With LDA, we obtain for BiInSeTe₂ [No. 160] a calculated band gap of 0.0 eV.
With PBE+D3, we obtain for Hg4S2SeTe [P3m1] (P3m1 order with 30% unlike pairs) a calculated band gap of 0.0 eV.
Calculations on a 2D form of MoTaSe₃Te (-1% biaxial strain in its plane) with r2SCAN yield a calculated band gap of 0.0 eV.
With LDA, we obtain for TiVO4 [I-4m2] (+1.2% biaxial strain in the (001) plane) a calculated band gap of 0.0 eV.